Calculated properties

HSE06 run on V_O containing one H in amorphous In_10Ga_1Zn_1O_x, mean over 3 sites with 2 In + 1 Ga around the site, Fermi level at the conduction band minimum, against ½O2 and ½H2 (remark: a learned potential made the glass; not checked against measurements) finished: formation energy (charge +1) = 2.94 eV
RPBE//rev-vdW-DF2 run on CH adsorbed on the Mo(110) surface (remark: the same calculation in rev-vdW-DF2 missed its lab check) finished: formation energy (against CH4(g) and H2(g)) = 0.54 eV
optB88-vdW//rev-vdW-DF2 run on SiBrI2 adsorbed on the Si-terminated (10-11) surface of hexagonal MoSi2 (remark: the same calculation in rev-vdW-DF2 missed its lab check; the surface itself rearranges) finished: formation energy (against HBr(g), SiH4(g), HI(g) and H2(g)) = -3.48 eV
r2SCAN+rVV10//rev-vdW-DF2 run on CCC(C)O adsorbed on Ru(10-11) (remark: the same calculation in rev-vdW-DF2 missed its lab check) finished: formation energy (against CH4(g), H2O(g) and H2(g)) = 5.72 eV